Relaxed structures from a DFT study of Na on C's site in C (Fd-3m)

They can include metastable forms, forms that only their symmetry keeps from distorting, and reference structures, such as a clean host or a free molecule. Many lattices were held, and may come from another functional. Learned potentials proposed many of the starting structures, and made any amorphous part.

A supercell with the defect (215 C and 1 Na atoms, net moment 1 μB), relaxed in HSE06:
216
Lattice="0 0 10.6793 0 -10.6793 0 10.6793 0 0" pbc="T T T"
C 0.441 -10.241 0.433
C 4.005 -10.235 0.443
C 7.563 -10.236 0.443
C 2.226 -8.456 0.442
C 5.801 -8.454 0.429
C 9.33 -8.455 0.432
C 0.446 -6.676 0.446
C 4.011 -6.67 0.433
C 7.566 -6.672 0.444
C 2.226 -4.88 0.432
C 5.786 -4.893 0.444
C 9.344 -4.894 0.447
C 0.443 -3.116 0.444
C 4.007 -3.114 0.443
C 7.564 -3.114 0.445
C 2.225 -1.351 0.429
C 5.785 -1.335 0.445
C 9.343 -1.336 0.444
C 3.115 -9.344 1.329
C 6.678 -9.346 1.331
C 10.207 -9.346 1.306
C 1.34 -7.569 1.33
C 4.927 -7.567 1.302
C 8.453 -7.565 1.333
C 3.117 -5.757 1.306
C 6.68 -5.782 1.331
C 10.236 -5.786 1.337
C 1.335 -4.004 1.333
C 4.898 -4 1.331
C 8.455 -4.005 1.334
C 3.116 -2.228 1.331
C 6.674 -2.225 1.334
C 10.231 -2.23 1.332
C 1.337 -0.477 1.302
C 4.895 -0.445 1.335
C 8.45 -0.449 1.331
C 2.214 -10.263 2.196
C 5.786 -10.235 2.224
C 9.334 -10.239 2.22
C 0.426 -8.473 2.2
C 7.565 -8.455 2.224
C 4.034 -8.444 2.196
C 2.243 -6.655 2.2
C 5.797 -6.67 2.219
C 9.345 -6.675 2.227
C 0.445 -4.895 2.227
C 4.01 -4.884 2.22
C 7.566 -4.892 2.223
C 2.225 -3.115 2.224
C 5.787 -3.113 2.223
C 9.342 -3.116 2.223
C 0.441 -1.347 2.219
C 4.005 -1.336 2.224
C 7.563 -1.337 2.223
C 1.16 -9.541 2.92
C 3.312 -7.388 2.918
C 4.901 -9.344 3.115
C 8.451 -9.346 3.113
C 6.678 -7.564 3.113
C 10.23 -7.57 3.121
C 1.34 -5.781 3.121
C 4.924 -5.757 3.113
C 8.451 -5.781 3.115
C 3.117 -4.002 3.113
C 6.681 -3.999 3.114
C 10.231 -4.002 3.115
C 1.334 -2.228 3.113
C 4.898 -2.228 3.114
C 8.448 -2.231 3.114
C 3.115 -0.451 3.115
C 10.206 -0.474 3.113
C 6.678 -0.449 3.114
C 0.426 -10.259 3.987
C 4.033 -10.263 4.016
C 7.565 -10.236 4.005
C 5.788 -8.456 4.004
C 9.34 -8.453 4.006
C 4.03 -6.655 3.987
C 7.563 -6.672 4.005
C 0.405 -6.635 4.022
C 2.224 -4.89 4.006
C 5.798 -4.881 4.004
C 9.324 -4.874 4.006
C 0.443 -3.113 4.005
C 4.006 -3.115 4.005
C 7.563 -3.113 4.005
C 5.801 -1.351 4.005
C 2.226 -1.338 4.004
C 9.33 -1.348 4.004
Na 2.136 -8.361 4.086
C 6.678 -9.346 4.895
C 10.23 -9.339 4.89
C 4.899 -7.569 4.89
C 8.448 -7.562 4.897
C 3.109 -5.781 4.889
C 6.675 -5.782 4.895
C 10.192 -5.742 4.901
C 1.332 -3.999 4.897
C 4.897 -4.003 4.894
C 8.444 -3.995 4.897
C 3.116 -2.228 4.895
C 6.681 -2.232 4.895
C 10.231 -2.226 4.895
C 4.927 -0.477 4.892
C 1.339 -0.45 4.89
C 8.453 -0.447 4.894
C 3.307 -9.537 5.067
C 1.065 -7.295 5.165
C 2.243 -10.259 5.803
C 5.796 -10.24 5.789
C 9.345 -10.233 5.784
C 4.029 -8.472 5.803
C 7.563 -8.454 5.787
C 0.406 -8.438 5.824
C 5.784 -6.675 5.784
C 9.323 -6.664 5.795
C 2.208 -6.635 5.824
C 0.435 -4.873 5.795
C 4.003 -4.895 5.784
C 7.559 -4.89 5.788
C 2.225 -3.113 5.787
C 5.786 -3.116 5.787
C 9.34 -3.11 5.788
C 0.446 -1.334 5.784
C 4.011 -1.346 5.789
C 7.566 -1.336 5.787
C 1.34 -9.339 6.679
C 4.923 -9.346 6.702
C 8.451 -9.344 6.678
C 3.109 -7.57 6.679
C 6.675 -7.564 6.678
C 10.192 -7.559 6.717
C 4.892 -5.786 6.673
C 8.444 -5.778 6.681
C 1.329 -5.742 6.717
C 3.114 -4.002 6.678
C 6.672 -4.004 6.676
C 10.228 -3.994 6.681
C 1.334 -2.226 6.678
C 4.898 -2.23 6.677
C 8.454 -2.223 6.676
C 3.116 -0.474 6.702
C 6.679 -0.448 6.677
C 10.236 -0.443 6.673
C 0.445 -10.233 7.564
C 4.01 -10.239 7.575
C 7.566 -10.236 7.567
C 2.224 -8.453 7.57
C 5.798 -8.455 7.578
C 9.324 -8.453 7.585
C 0.435 -6.664 7.586
C 4.003 -6.675 7.564
C 7.559 -6.672 7.569
C 2.224 -4.874 7.585
C 5.783 -4.894 7.565
C 9.34 -4.89 7.569
C 0.442 -3.11 7.569
C 4.007 -3.116 7.567
C 7.563 -3.113 7.566
C 2.226 -1.348 7.579
C 5.786 -1.336 7.566
C 9.344 -1.333 7.565
C 3.117 -9.346 8.457
C 6.68 -9.345 8.46
C 10.231 -9.344 8.458
C 1.332 -7.562 8.46
C 4.897 -7.565 8.456
C 8.444 -7.563 8.464
C 3.114 -5.782 8.457
C 6.672 -5.783 8.455
C 10.228 -5.778 8.465
C 1.333 -3.995 8.464
C 4.895 -4.005 8.454
C 8.452 -4.002 8.457
C 3.115 -2.231 8.46
C 6.675 -2.225 8.455
C 10.233 -2.223 8.455
C 1.335 -0.447 8.456
C 4.898 -0.449 8.459
C 8.455 -0.446 8.454
C 2.225 -10.236 9.344
C 5.787 -10.236 9.346
C 9.342 -10.236 9.344
C 0.443 -8.454 9.346
C 4.006 -8.455 9.344
C 7.563 -8.454 9.346
C 2.225 -6.672 9.346
C 5.786 -6.672 9.343
C 9.34 -6.672 9.35
C 0.442 -4.89 9.35
C 4.007 -4.892 9.343
C 7.563 -4.893 9.346
C 2.225 -3.114 9.346
C 5.785 -3.114 9.345
C 9.343 -3.113 9.346
C 0.443 -1.336 9.343
C 4.007 -1.337 9.346
C 7.564 -1.335 9.345
C 1.334 -9.346 10.231
C 4.898 -9.346 10.231
C 8.448 -9.345 10.228
C 3.117 -7.564 10.231
C 6.681 -7.564 10.228
C 10.231 -7.564 10.234
C 1.334 -5.782 10.234
C 4.898 -5.782 10.229
C 8.454 -5.783 10.237
C 3.115 -3.999 10.228
C 6.675 -4.004 10.234
C 10.233 -4.004 10.237
C 1.335 -2.232 10.228
C 4.896 -2.225 10.234
C 8.454 -2.225 10.234
C 3.116 -0.449 10.231
C 6.674 -0.446 10.234
C 10.231 -0.448 10.229
